DFT-r2SCAN gives Fe₅Co₆Al (space group Immm) a total magnetic moment per atom of 2.07 μ_B/atom.
r2SCAN+rVV10 gives chalcopyrite ZnSnAs2 (space group I-42d) a total magnetic moment per atom of 0.00 μ_B/atom.
DFT-r2SCAN predicts that Ba₄Cr₃O₁₀ (space group I4/mmm) (remark: the magnetic order is undecided) has a total magnetic moment per atom of 0.00 μ_B/atom.
DFT-HSE06 predicts that InV₂O₆ (space group Cm) (remark: the magnetic order is undecided) has a total magnetic moment per atom of 0.11 μ_B/atom.
DFT-r2SCAN gives ScZnAl (space group Immm) (remark: the magnetic order is undecided) a total magnetic moment per atom of 0.05 μ_B/atom.
DFT-r2SCAN predicts that Sc₂SCl₂ (space group C2/m) has a total magnetic moment per atom of 0.00 μ_B/atom.
DFT-r2SCAN predicts that L12 Co₃Pt has a total magnetic moment per atom of 1.59 μ_B/atom.
r2SCAN+rVV10 predicts that CdS₂O₃·2H₂O (space group P2₁/c) has a total magnetic moment per atom of 0.00 μ_B/atom.
r2SCAN+U gives FeSbO₂F₂ (space group C2/c) a total magnetic moment per atom of 0.00 μ_B/atom.
DFT-r2SCAN gives BiCu₃Ni₄O₁₂ (space group Im3̄) a total magnetic moment per atom of 0.20 μ_B/atom.
r2SCAN+rVV10 gives Ga4TeSe3 (space group P63mc) a total magnetic moment per atom of 0.00 μ_B/atom.
DFT-r2SCAN predicts that TiNbIr2 (space group P4/mmm) has a total magnetic moment per atom of 0.00 μ_B/atom.
revTPSS predicts that Mn₃Pd₅ (space group Cmmm) has a total magnetic moment per atom of 0.50 μ_B/atom.
r2SCAN0 predicts that magnesium zirconate (MgZrO₃) (space group R3c) has a total magnetic moment per atom of 0.00 μ_B/atom.
r2SCAN+rVV10 predicts that wolframite-type magnesium tungstate (space group P2/c) has a total magnetic moment per atom of 0.00 μ_B/atom.
DFT-r2SCAN gives InAlO3 (space group R3c) a total magnetic moment per atom of 0.00 μ_B/atom.
DFT-r2SCAN predicts that Zr₃S (space group Cmcm) has a total magnetic moment per atom of 0.00 μ_B/atom.
DFT-r2SCAN gives alpha-quartz SiO2 (space group P3221) a total magnetic moment per atom of 0.00 μ_B/atom.
DFT-r2SCAN gives Ni₅SnAs (space group P4/mmm) a total magnetic moment per atom of 0.00 μ_B/atom.
r2SCAN+rVV10 predicts that SbAsTe₃ (space group C2/m) has a total magnetic moment per atom of 0.00 μ_B/atom.
DFT-HSE06 predicts that Rb₂VO₃ (space group Cmcm) (remark: the magnetic order is undecided) has a total magnetic moment per atom of 0.17 μ_B/atom.
DFT-r2SCAN predicts that Zr₃SnO₈ (space group P1) has a total magnetic moment per atom of 0.00 μ_B/atom.
r2SCAN+rVV10 predicts that Tl₂SnSe₅ (space group I4/mcm) has a total magnetic moment per atom of 0.00 μ_B/atom.
DFT-r2SCAN gives Mg₂Si₂SbP₃ (space group C2) a total magnetic moment per atom of 0.00 μ_B/atom.
DFT-r2SCAN predicts that GdFeSb₃ (space group Pbcm) has a total magnetic moment per atom of 0.00 μ_B/atom.
vdW-DF3-opt2 gives SiAsS (space group P-1) a total magnetic moment per atom of 0.00 μ_B/atom.
DFT-r2SCAN predicts that Sr₅B₄TeO₁₄ (space group P4/mnc) has a total magnetic moment per atom of 0.00 μ_B/atom.
DFT-r2SCAN predicts that H-lanthanum borate has a total magnetic moment per atom of 0.00 μ_B/atom.
DFT-r2SCAN predicts that V₅SiB₂ T2 phase has a total magnetic moment per atom of 0.00 μ_B/atom.
DFT-HSE06 gives Y₃VO₆ (space group Cmc2₁) (remark: the magnetic order is undecided) a total magnetic moment per atom of 0.20 μ_B/atom.
DFT-r2SCAN predicts that MnCo₂Ga₄ (space group R3̄m) has a total magnetic moment per atom of 0.00 μ_B/atom.
DFT-r2SCAN gives TiPd₆Cu (space group P4/mmm) a total magnetic moment per atom of 0.00 μ_B/atom.